Formula  Symmetry  System  Method  Remark  Surface energy [J m-2]
tetragonal RhCo$_{2}$Al$_{3}$  P4/mmm, #123  (110)-oriented surface, 8.2 Å thin film  PBEsol  -  2.29
RhZn2Al6  P-62m  (10-10) surface, 18.4 Å film  mBEEF  doubtful: it includes the strain energy of another functional's geometry  0.94
tetragonal Ta$_{2}$Co$_{2}$Al  P4/mbm, #127  (100)-oriented surface, 10.2 Å thin film  SevenNet-0 (machine-learned potential)  -  2.10
monoclinic Rh$_{5}$Cu  C2/m, #12  (010)-oriented surface, 3.8 Å thin film  MACE-MPA-0 (machine-learned potential)  -  2.08
trigonal LaAu$_{2}$AgAl$_{2}$  P$\bar{3}$m1, #164  (10$\bar{1}$0)-oriented surface, 11.5 Å thin film  PET-OMAD-S (machine-learned potential)  -  1.29
VFeSb  P63/mmc  (11-20) surface, 4.3 Å film  MACE-MPA-0 (machine-learned potential)  -  0.57
monoclinic Ba$_{2}$CaWO$_{6}$  C2/m, #12  (010)-oriented surface, 5.9 Å thin film  WC  doubtful: it includes the strain energy of another functional's geometry  1.01
monoclinic Co$_{2}$Ag$_{2}$Cu$_{3}$  C2/m, #12  (001)-oriented surface, 11.8 Å thin film  r2SCAN  doubtful: it includes the strain energy of another functional's geometry  1.21